formula; symmetry; case; method; result
intermetallic Fe2Pt3AuNi2; Pmm2, no. 25; -; DFT (PBE); net spin moment 1.1 Bohr magnetons per atom
indium gallium nitride InGaN2; P3m1, no. 156; (0001)-plane biaxial strain: -1%; GFN1-xTB (tight binding); mean atomic volume 15 Å³ per atom